{"formula": "Sc,V:HfO₂, orthorhombic Pbcn, 3.12% Sc + 3.12% V on cation sites", "case": "σ = 0, single SQS configuration, Hf₃₀ScVO₆₄", "xc": "r2SCAN+rVV10", "effective coordination number of Sc": 5.9, "average bond length lav of Sc [Å]": 2.103, "effective coordination number of Hf": 5.8, "average bond length lav of Hf [Å]": 2.078, "effective coordination number of V": 4.9, "average bond length lav of V [Å]": 1.848}
{"formula": "P42/nmc-phase HfO₂ whose cation sites are 6.25% Sc and whose anion sites are 3.12% H", "case": "σ = 0, single SQS configuration, Hf₃₀Sc₂O₆₂H₂", "xc": "r2SCAN+rVV10", "effective coordination number of Sc": 6.2, "average bond length lav of Sc [Å]": 2.109, "effective coordination number of Hf": 6.6, "average bond length lav of Hf [Å]": 2.133, "effective coordination number of O": 3.3, "average bond length lav of O [Å]": 2.134}